Simulation summary

Q: What does r²SCAN+D4 give for In$_{2}$Bi$_{2}$S$_{5}$ [P-3m1]?
A: The E$_{form}$ is -0.54 eV atom⁻¹.

Q: What does WC give for NaLuPoTe [R3m] (SL with (m, n) = (1, 1))?
A: The electron effective mass m* is 0.43 m₀.

Task: estimate the HSE06 result for 8H-ZnS ((10-10) plane strained biaxially by -3.6%).
Answer: unit cell dimension c 24.17 Å, density 4.230 g/cm^3, average nearest-neighbour interatomic distance 2.307 Å, smallest first-neighbour distance of sulfur 2.306 Å, longest S–neighbour distance in the first coordination sphere 2.337 Å and lattice strain Δd/d$_{0}$ of the (10-10) planes 3.081 %
Measurements on unstrained ZnS (8H, P63mc) find a = 3.82, c = 24.96 Å. Measurements on unstrained ZnS (phase not stated) find a density of 4 g/cm³.

Q: What does r²SCAN give for Sr$_{6}$ZrO$_{8}$ [Fm-3m] (under 8 GPa pressure) (remark: without LO-TO splitting)?
A: The maximum zone-center phonon frequency (no LO-TO splitting) is 594 cm^-1.